Simulation summary

| crystal | symmetry | method | electron effective mass [m_e] |
|---|---|---|---|
| Rb4Ac3PuO8 | R-3m | r²SCAN | 0.48 |
| Cu2CdSn3S8 | R-3m | r²SCAN | 0.23 |